{"formula": "actinium dihydride", "sg": "Fm-3m, No. 225", "xc": "r2SCAN with the coupling to phonons", "electronic heat capacity coefficient γ_el (r2SCAN functional) [mJ/(mol K²)]": 2.58}
{"formula": "In₃PtBa", "sg": "I4mm, No. 107", "xc": "r2SCAN with the coupling to phonons", "electronic heat capacity coefficient γ_el (r2SCAN functional) [mJ/(mol K²)]": 8.33}